At the r2SCAN meta-GGA level, the Li$_{\mathrm{i}}$-Si$_{\mathrm{Hf}}$ associate in monoclinic hafnium(IV) oxide (space group P2$_1$/c) (charge +1, atom: O with 1 Si at 1.80 Å, 1 Li at 1.99 Å and 2 Hf at 2.30 to 2.34 Å, 1.8 Å from the defect) shows a net Bader charge on O in the ground state of -1.50 e and a Bader charge difference Δq of O (defective minus pristine crystal) of -0.21 e.
According to r2SCAN+rVV10, the reaction O-SiH2I* + O → O-SiHI* + OH (hydrogen abstraction by a radical; following O-H* + SiH2I2 → O-SiH2I* + HI; the grafted Si is bonded to one O of the surface) on α-cristobalite SiO2(101) with 4.9 single silanols per nm² (1.63 nm² cell) (remark: not checked against measurements; a spin crossing wasn't calculated; no saddle was found) has a forward barrier relative to the initial state of the path of 0.00 eV.